Calculations on Rh5Pb in P2/m with r2SCAN yield a computed band gap Eg of 0.0 eV.
With HSE06, we obtain for ScMgPt2Al in I-4m2 a computed band gap Eg of 0.0 eV.
Calculations on Ru3As7P5 in P1 (+3% uniaxial strain along [010]) with HSE06 yield a computed band gap Eg of 1.4 eV.
Calculations on In5NP2As2 in R3m (-2.4% biaxial strain in the (0001) plane) with r²SCAN+SOC yield a computed band gap Eg of 0.0 eV.
With PBEsol, we obtain for MgHgBeS3 in Imm2 (-3% (001) biaxial strain) a computed band gap Eg of 1.5 eV.
In the lab, PdSe2 (orthorhombic, Pbca) shows a band gap of 0.4 eV (polycrystal, thermal gap, p-type). Calculations on 1T-PdSe2 in P-3m1 (at 1 GPa) with LDA yield a computed band gap Eg of 0.0 eV.
Calculations on Mg2Zn2SeTe3 in Cm (on the lattice of Mg2Zn2STe3) with LDA yield a computed band gap Eg of 1.2 eV.
With mBEEF, we obtain for CsF2 in I4/mmm (shear strain of +5.4% between the [110] and [001] directions) a computed band gap Eg of 0.0 eV.
With HSE06, we obtain for RbTlSe in R3m (in the unit cell of RbTlS) a computed band gap Eg of 2.0 eV.
Calculations on Sr2Pd3In in R-3m (in the unit cell of Ca2Pd3In) with HSEsol yield a computed band gap Eg of 0.0 eV.
With r²SCAN+rVV10, we obtain for vanadium phosphide (VP) in Cmcm a computed band gap Eg of 0.0 eV.
Calculations on NbF4 in I4/mmm with vdW-DF-cx yield a computed band gap Eg of 0.0 eV.
Calculations on ordered Zr0.5Ti0.5NiGe in R3m with HSE06 yield a computed band gap Eg of 0.8 eV.
With SCAN, we obtain for Li2Tl2STe3 in C2 a computed band gap Eg of 0.9 eV.
When MgO (rocksalt, Fm-3m) is measured, the band gap is 7.77 eV (300 K). Calculations on MgO in P42/mnm with PBEsol yield a computed band gap Eg of 3.4 eV.
With optB86b-vdW, we obtain for CaAgAs in I4/mmm a computed band gap Eg of 0.0 eV.
Calculations on RbKAuAs in P2_1/m (-1.5% (010) biaxial strain) with HSE06 yield a computed band gap Eg of 1.6 eV.
With r²SCAN+SOC, we obtain for TiTaGe in P4/nmm a computed band gap Eg of 0.0 eV.
With LDA, we obtain for CdScSe2 in R-3m a computed band gap Eg of 0.0 eV.
With HISS+SOC, we obtain for ordered Cs0.5Li0.5AuF4 in Imm2 a computed band gap Eg of 5.3 eV.
Calculations on InGaSSe2 in Cc with HISS yield a computed band gap Eg of 2.8 eV.
Calculations on beta-niobium monohydride with HSE06 yield a computed band gap Eg of 0.0 eV.
With HSE06, we obtain for LiZrBi in P4/nmm (on the lattice of ScZrBi) a computed band gap Eg of 0.0 eV.
Calculations on In4NP2As in Pmm2 with HSE06 yield a computed band gap Eg of 0.3 eV.
With PBEsol, we obtain for SnGe6C in R3m a computed band gap Eg of 0.0 eV.
Calculations on ordered PdSi0.5Ge0.5S4 in P-1 with r²SCAN+D3(BJ) yield a computed band gap Eg of 0.7 eV.
Calculations on NbW3 in Pm-3n with HSE06 yield a computed band gap Eg of 0.0 eV.
With optB86b-vdW, we obtain for IrRhPt10 in I4/mmm (pressurized to 4.5 GPa) a computed band gap Eg of 0.0 eV.
Calculations on VFeSb in F-43m (+0.5% uniaxial strain parallel to [001]) with PBEsol0 yield a computed band gap Eg of 2.0 eV.
Calculations on CsInS2 in C2/c (in the unit cell of CsGaS2) with HSE06 yield a computed band gap Eg of 3.7 eV.
Calculations on YZnCuSi2 in I-4m2 with r2SCAN yield a computed band gap Eg of 0.0 eV.
With sX-LDA, we obtain for RbBeP in P6_3/mmc a computed band gap Eg of 1.1 eV.